- cubic Y₂O₃ (No. 206), complex formed by a H interstitial defect and a H interstitial defect, charge +1, spin 1/2, about C1 symmetry, nucleus: O with 4 Y at 2.24 to 2.32 Å and 1 H at 2.54 Å, 2.54 Å from the atom with the most spin: r2SCAN on HSE06 geometries (remark: this charge is never the stable one) ¹⁷O quadrupolar coupling constant CQ -1.27 MHz, net spin within the atom's Voronoi cell 0.056 electrons